Calculated properties

MgNi2Al (P63/mmc) was studied in MACE-MPA-0 (machine-learned potential), where its ΘD (elastic) equals 447.4 K.
Within PET-OMAD-S (machine-learned potential), BaZnIn (P-6m2) is found to have a ΘD (elastic) of 172.1 K.
Within PET-OMAD-S (machine-learned potential), AsGa7N3P3 (No. 44) is found to have a ΘD (elastic) of 431.7 K.
Rh5Cu3 (Cmmm) (on the lattice of Pt5Cu3) was studied in r²SCAN, where its ΘD (elastic) equals 338.9 K.
Ba2FeNbO6 (barium iron niobate) (No. 225) was studied in MACE-MPA-0 (machine-learned potential), where its ΘD (elastic) equals 457.6 K.
Within PBEsol, FeIr3 (No. 221) is found to have a ΘD (elastic) of 483.7 K.
GaLiO4Zn2 (No. 121) was studied in PBEsol, where its ΘD (elastic) equals 435.0 K.
Within PBEsol, Ag2Te3 (No. 43) is found to have a ΘD (elastic) of 126.5 K.
HfTa2W8 (No. 12) was studied in PBEsol, where its ΘD (elastic) equals 321.9 K.
C14H18Br2At2N2 (No. 2) was studied in PBEsol, where its ΘD (elastic) equals 130.9 K.
BNZr2 (No. 63) was studied in HSE06, where its ΘD (elastic) equals 630.5 K.
Within HSE06, F6GaInNi (No. 149) is found to have a ΘD (elastic) of 247.4 K.
Within PBEsol, ordered NbW0.5Mo0.5 (No. 123) is found to have a ΘD (elastic) of 357.6 K.
Within PET-MAD-S 1.6 (machine-learned potential), As2GaIn3Sb2 (No. 25) is found to have a ΘD (elastic) of 226.5 K.
Within PBEsol, PdV5 (No. 12) is found to have a ΘD (elastic) of 436.8 K.
IrPt (No. 141) was studied in PBEsol, where its ΘD (elastic) equals 360.4 K.